Computed values

When YFeIrSi2 (I-4m2) (+2% biaxial strain in the (001) plane) is calculated with MN12-L, the N(E) within ~0.2 eV of E_F is 0.370 states/eV per atom. When cubic perovskite strontium stannate ((111) in-plane biaxial strain of +3%) is calculated with LDA (VWN), the electron effective mass is 0.17 m_e. When Li2SnSe2Te (Cmc2_1) (pressurized to 0.5 GPa) is calculated with DFT-PBEsol, the lattice constant a is 12.55 Å, the lattice constant b is 7.301 Å, the c lattice constant is 7.008 Å, the calculated density is 4.327 g/cm3, the mean distance to the closest neighbouring atom is 2.547 Å and the ⟨d_NN⟩ (Li site, 4-fold coordination) is 2.575 Å. When PdO2F5 (P1) (pressurized to 0.5 GPa) is calculated with r2SCAN+D3(BJ), the mean atomic volume is 12.1 Å³ per atom.